Calculations on Si substituting for Al (next to 3 Sb and 1 Se) in Al5Sb3Se3 in Pmm2 (1 in 20) with HSE06 hybrid DFT yield a calculated max. energy gap near EF of 1.461 eV and a calculated energy of the lowest unoccupied state relative to the highest occupied state of 0.000 eV.
With DFT (PBEsol), we obtain for a neutral Pt-on-Pd antisite in Co3PtPd in R3m (35-atom cell) a mean density of states in a window of roughly ±0.4 eV centred on EF of 1.058 states/eV per atom, a spin polarization around the Fermi energy of -62.03 %, a net spin magnetisation per cell of 41.42 Bohr magnetons and a largest local magnetic moment (spin contribution) of 1.910 Bohr magnetons.
Calculations on Fe₉ReGe₈ in No. 8 (middle pair) with r2SCAN meta-GGA yield a closest separation of the Re atom pair of 2.739 Å.
With r2SCAN meta-GGA, we obtain for FePd₄ in No. 87 a magnetic moment of 0.92 μB per atom.
Calculations on a (010) slab of LiC₂HO₂ in No. 2 (9.4 Å film) with r2SCAN meta-GGA yield a surface formation energy of 0.33 J/m^2.
Calculations on RbNiC₂N₂Cl in No. 139 with PBEsol+SOC yield a largest local magnetic moment (spin contribution) of 1.463 Bohr magnetons and a largest magnitude of the atomic orbital moment μL of 0.100 Bohr magnetons.
Calculations on La₂YScO₆ in No. 146 with HSE06 hybrid DFT yield a calculated max. energy gap near EF of 5.486 eV and a calculated energy of the lowest unoccupied state relative to the highest occupied state of 5.486 eV.
With rMS-RPBEl, we obtain for Al substituting for Si (Al_Si) in CaRuPtSi₂ in No. 119 (1 in 10) (remark: doubtful: it includes the strain energy of another functional's geometry) a ΔE_sub of 0.44 eV.